- oxygen vacancy (V_O) close to the interface between amorphous Al₂O₃ and amorphous SiO₂, d_int = 0.6 Å (in a-Al₂O₃, from interface #1): HSE06 (remark: one site in one model; shallow levels aren't counted; a lower structure may be missing) stable charge with the Fermi level at the VBM of amorphous Al2O3 2 e, stable charge with the Fermi level at the CBM of amorphous Al2O3 0.00 e